Simulation summary

rev-vdW-DF2 run on surface reaction Al(C2H5)(ads) + H(ads) → Al(ads) + C2H6(ads) on Al-terminated NiAl(100) (remark: this method puts whole depositions too far uphill) finished: Δ_rE for separately adsorbed species = 0.34 eV
r²SCAN on r²SCAN+rVV10 geometries run on a-Ga2O3, reaction Ga-O + HCl → Ga-Cl + H-O of one molecule with one Ga-O bond, representative scissile bond of 1.84 Å, attacked Ga center 4-fold coordinated by O, departing O 3-fold by Ga, angled 114° and 114° from that bond (remark: the same calculation in r2SCAN+rVV10 missed its lab check on reaction energies; a learned potential made the glass; other bonds change too; the search is unsure in glasses with a metal; the molecule falls apart with no barrier; the attacked bond doesn't fully break) finished: energy of reaction from the separated gas molecule and glass, negative when energetically favored = 1.17 eV
RPBE//rev-vdW-DF2 run on splitting of surface-bound SiHCl3 into adsorbed SiHCl2 and one chlorine adatom on the silicon-terminated (10-12) face of TaSi2 precovered with 7.9 bromine atoms per square nanometer, supercell area of 1.53 nm² (remark: not checked against measurements; the surface itself rearranges; the layer rearranges into a lower form than its reference; the layer rearranges into a higher form than its reference, and a lower one may exist; the layer has a lower arrangement that the search missed; may include a further rebuilding of the surface) finished: Δ_rE for separately adsorbed species = 2.52 eV
RPBE//rev-vdW-DF2 run on reaction Pt(CH3)3(Cp)* + O* → Pt(cyclo[CCHCHCHCH])(CH3)3* + OH* on Pt(111) (remark: this method puts whole depositions too far uphill; an adsorbate's ring lies on the surface, and has nearly left its metal; a pose with a barely broken bond is lower) finished: Δ_rE for separately adsorbed species = -0.77 eV
rev-vdW-DF2 run on HCOOH* dissociation to HCOO* + H* on O/Ru(0001) with 5.9 O atoms/nm², supercell area of 1.02 nm² (remark: not checked against measurements) finished: Δ_rE for separately adsorbed species = -0.45 eV
r²SCAN+rVV10 run on unpassivated In0.5Ga0.5As(110) surface, etch step (*As)2(*AsBr)InBr → the surface without it + InBr(g) (InBr leaving; once the site has reacted with 1 Br2), 1.46 nm² supercell (remark: not checked against measurements; it's only for a move to another site; the alloy is an ordered stand-in) finished: surface reaction energy before product desorption = 1.47 eV
r²SCAN on r²SCAN+rVV10 geometries run on amorphous LaAlO3, reaction La-O + CH3OH → La-OCH3 + H-O of one molecule with one La-O bond, at one 2.64 Å bond picked as typical, with the attacked La bonded to 7 O, and the leaving O to 2 Al and 1 La at angles of 92° and 113° to the bond (remark: the same calculation in r2SCAN+rVV10 missed its lab check on reaction energies; a learned potential made the glass; other bonds change too; the search is unsure in glasses with a metal; the attacked bond doesn't fully break) finished: energy of reaction from the separated gas molecule and glass, negative when energetically favored = 2.57 eV
RPBE//rev-vdW-DF2 run on the reaction MoF6* + SiI3* → MoF5* + SiFI3* on Si-terminated Mo5Si3(110) (remark: this method puts whole depositions too far uphill) finished: Δ_rE for separately adsorbed species = -0.31 eV
rev-vdW-DF2//r²SCAN+rVV10 run on α-cristobalite SiO2(101) terminated by 4.9 non-geminal single silanol groups per nm², reaction O-W(NtBu)2(NMe2)* + O3 → O-W(NtBu)2(NMeCH2-OOOH)* (oxidant's insertion; following O-H* + W(NtBu)2(NMe2)2 → O-W(NtBu)2(NMe2)* + HNMe2; the grafted W is bonded to one O of the surface), 1.63 nm² supercell (remark: not checked against measurements) finished: E(product) − E(separated reactants) = -1.73 eV, best-site reaction energy, separated reactants to product (best of the sites found) = -2.30 eV
r²SCAN+rVV10 run on hydroxylated α-Al2O3(0001), with 15.3 bridging OH per nm², reaction O-H* + O-AlBr2* → (O)2AlBr* + HBr (later ligand exchange; following O-H* + AlBr3 → O-AlBr2* + HBr; the grafted Al is bonded to one O and two OH of the surface), 1.37 nm² cell (remark: not checked against measurements) finished: reaction energy with products at infinite separation = 0.80 eV, ΔE_rxn (adsorbed products, before desorption) = 0.37 eV, desorption energy E_des (gaseous product) = 0.43 eV
PBE0-D3(BJ) on r²SCAN+rVV10 geometries run on a-Si4O5N2, reaction Si-O + HCl → Si-Cl + H-O of one molecule with one Si-O bond, one bond selected for low E_TS, r = 1.63 Å, θ(Si–O–Si) = 131°, nearest neighbors of attacked Si: 3 O and 1 N, of leaving O: 2 Si (remark: the same calculation in r2SCAN+rVV10 missed its lab check on reaction energies; a learned potential made the glass; the attacked bond doesn't fully break) finished: energy of reaction from the separated gas molecule and glass, negative when energetically favored = 0.37 eV
rev-vdW-DF2 run on reaction Ti(N(CH3)2)2Cl2* + H* → Ti(N(CH3)2)Cl2* + HN(CH3)2* on Si/Ti-terminated C54-TiSi2(131) (axes a < b < c) (remark: this method puts whole depositions too far uphill) finished: Δ_rE for separately adsorbed species = -1.07 eV
RPBE//rev-vdW-DF2 run on reaction COOH* → CO* + OH* on Al-terminated D0₂₃-ZrAl3(110) (remark: not checked against measurements) finished: Δ_rE for separately adsorbed species = -0.73 eV
r²SCAN+rVV10//rev-vdW-DF2 run on reaction AlH(CH3)2* → AlH(CH3)* + CH3* on Al-terminated γ-TiAl(110) precovered with 17.5 F per nm², supercell area of 1.37 nm² (remark: this method puts whole depositions too far uphill; the surface itself rearranges; an adsorbed state may be short-lived; it may split as it lands; the layer rearranges into a lower form than its reference; the layer has a lower arrangement that the search missed; the search may have missed a lower arrangement of the layer; may include a further rebuilding of the surface; the slab's lower magnetic state isn't used) finished: Δ_rE for separately adsorbed species = -0.57 eV
HSE06-D3(BJ)//r²SCAN+rVV10 run on Si(111), with one Br on each top Si atom, etch step (*Si)3SiBr + F(g) → Si-F-Si, with the radical bridging the two atoms whose bond has parted (F• breaking the Si-Si back bond), 1.15 nm² cell (remark: not checked against measurements; its electronic state is in doubt) finished: energy of the product relative to the separated reactants = -2.02 eV
r²SCAN+rVV10 run on (0001)-oriented beta-Si3N4 with surface concentrations of 6.0 NH2/nm2 and 6.0 NH/nm2, reaction N-SiH(NMe2)2* + N → N-Si(NMe2)2* + NH (hydrogen abstraction by a radical; following N-H* + SiH(NMe2)3 → N-SiH(NMe2)2* + HNMe2; the grafted Si is bonded to one NH of the surface), cell area 1.50 nm² (remark: not checked against measurements) finished: ΔE_rxn (separated reactants → separated products) = 0.43 eV, final-state energy with the by-product desorbed, referenced to the isolated reactants (best site found) = 0.37 eV, energy of the adsorbed products relative to the separated reactants, prior to desorption = 0.19 eV, desorption energy of the gaseous byproduct = 0.24 eV